DFT results

CH3CH(CH3)OH adsorbed on Mo(110) with a precoverage of 1.7 C6H6 nm⁻², 1.75 nm² cell | r2SCAN+rVV10//rev-vdW-DF2 (remark: the same calculation in rev-vdW-DF2 missed its lab check on clean surfaces; the clean surface's cell may differ in width) | adsorption energy difference from the bare surface (positive if weaker): 0.22 eV
HCO adsorbed on Ir(111) precovered with hexafluoroacetylacetonate at 1.9 per nm², 1.61 nm² cell, hfac: hexafluoroacetylacetonate | rev-vdW-DF2 (remark: this method missed its lab check on clean surfaces; the clean surface's cell may differ in width) | adsorption energy difference from the bare surface (positive if weaker): 0.07 eV
C2H5 adsorbed on the Rh(111) surface with 1.9 preadsorbed acetylacetonate ligands per nm², 1.57 nm² cell, acac: acetylacetonate | RPBE//rev-vdW-DF2 (remark: the same calculation in rev-vdW-DF2 missed its lab check on clean surfaces; the clean surface's cell may differ in width) | adsorption energy difference from the bare surface (positive if weaker): 0.21 eV
H2O(ads) on Ru(0001) at a preadsorbed p-cymene coverage of 0.6 nm⁻², 1.59 nm² cell, cymene: p-cymene | r2SCAN+rVV10//rev-vdW-DF2 (remark: the same calculation in rev-vdW-DF2 missed its lab check on clean surfaces; the clean surface's cell may differ in width) | adsorption energy difference from the bare surface (positive if weaker): 0.07 eV
AlCl3 on aluminum-terminated RuAl(100) with a pre-existing acetylacetonate (acac) coverage of 2.5 per nm², 1.61 nm² cell, acac: acetylacetonate | r2SCAN+rVV10//rev-vdW-DF2 (remark: the same calculation in rev-vdW-DF2 missed its lab check on clean surfaces; the clean surface's cell may differ in width; it binds differently on the clean surface) | adsorption energy difference from the bare surface (positive if weaker): -0.50 eV